Calculated properties

Interstitial B in Nb4N3 (space group I4/mmm) (most stable site, B next to 6 Nb) was studied in r2SCAN, where its q_Bader(B) equals -1.44 e and its QTAIM atomic basin volume of B equals 10.5 Å³.
B trapped at a vacancy of Al in Ti2AlN (space group P63/mmc) (B next to 6 Al and 6 Ti) was studied in r2SCAN, where its q_Bader(B) equals -1.60 e and its QTAIM atomic basin volume of B equals 19.5 Å³.
Within r2SCAN, Al on B's site next to C on N's site in h-BN (space group P63/mmc) (at the measured lattice, charge +1) is found to have a q_Bader(B) for one atom 3.1 Å from the defect center of 2.21 e, an average Bader charge of 2 N atoms 3.4 Å from the defect center of -2.15 e, an average Bader charge of 2 B atoms 3.4 Å from the defect center of 2.21 e and an average Bader charge of 2 N atoms 3.6 Å from the defect center of -2.21 e.
B on W's site in amorphous W36Si14N50 (mean over sites) was studied in r2SCAN (remark: a learned potential made the glass), where its net atomic charge of B from Bader analysis equals 0.81 e, its atoms-in-molecules (AIM) volume of B equals 7.4 Å³, its B magnetic moment equals 0 μB and its NN distance around B equals 1.60 Å.
The boron–titanium complex (B_Mg–Ti_Mg) in rock-salt MgO (charge +3, atom: B with 3 O at 1.40 to 1.41 Å and 3 Mg at 2.44 Å, part of the defect) was studied in r2SCAN, where its net Bader charge on B in the ground state equals 2.34 e.
Within r2SCAN, cleavage through a sheet of interstitial B in the (10-10) plane of TaN (space group P-6m2) (WC-type structure, 2.95 B per nm² or 1 per 4 primitive cells of the plane, neutral cell, cut between atomic planes 1.70 Å apart, with N outermost on one side and Ta on the other, with B on the relaxed surface after cleaving, on the side cut with Ta outermost) (remark: r2SCAN probably overstates the clean faces' magnetism) is found to have a q_Bader(B) of -0.59 e, a d_min(B-N) of 1.561 Å and a height h_B above the highest host surface atom of -1.54 Å.
Diffusion of interstitial boron in HfC (space group Fm-3m, no. 225) (at the highest saddle for diffusion in three dimensions, B next to 2 C) was studied in r2SCAN, where its q_Bader(B) equals 1.17 e and its QTAIM atomic basin volume of B equals 4.1 Å³.
Within r2SCAN, one boron atom introduced into the amorphous TiN structure (in one cell, at the highest saddle of the easiest endless path, with nearby atoms N 1.43, Ti 2.33, Ti 2.36, Ti 2.38, Ti 2.38, Ti 2.76, Ti 2.84 Å away) (remark: a learned potential made the glass) is found to have a partial charge on boron from Bader analysis of 0.46 e, an approximate partial atomic volume of boron of 4.0 Å³ and a Δr_max over all host atoms (found for Ti) of 0.39 Å.